DFT results

underdense amorphous InGaZnO4 of density 5.53 g/cm³, O atom (neighbours Ga at 1.90 Å (which has 4 O), Zn at 1.95 Å (5 O), In at 2.07 Å (4 O); 2.65 Å from the defect) at an O vacancy holding one H (charge +1; as H on metal; the missing O was bonded to 4 In; nearest metals In at 2.2 Å, In at 2.3 Å, In at 2.5 Å, In at 2.5 Å and Ga at 3.5 Å) | r2SCAN meta-GGA (remark: not checked against measurements; a learned potential made the glass; without the cell's charged background, about 0.2 eV higher per unit of positive charge; with the core hole its sign may differ) | initial-state contribution to the O 1s binding energy shift from the average over O atoms in the defect-free film: 0.56 eV | O 1s binding energy shift without final-state effects, relative to the same atom in the absence of the defect: 0.52 eV